DFT results

Compound; Case; Method; Remark; Result
LaF3 (0001) surface; ligand transfer F* + SiHCl3 → Cl* + SiHFCl2, which hands Cl to a top La atom (originally bonded to 9 F), cell area 1.33 nm²; ωB97M-V//r2SCAN+rVV10; "r2SCAN+rVV10 missed its lab check on barriers; a higher saddle may lie on the way; a more strongly bound state lies off this path; other bonds change too"; max_(i<j) (E_j − E_i) along the reaction path, including desorption 0.55 eV
fourth intermediate in the aqueous cleavage of the Si-N bond of Si(SiH3)2(NH2)-NHSiH3 (a cluster model of silicon-rich nitride) by OH⁻; "3 further explicit waters, etchant at 1 mol/L, associative path; at this point: adduct"; B3LYP-D4/C-PCM; -; Si-N bond distance (bond to the leaving group) 2.008 angstrom